GGA-PBEsol gives monoclinic C4H14I2CoN2O6 (P21/c, No. 14) an average of the 5 shortest interatomic distances from the I site of 2.671 Å.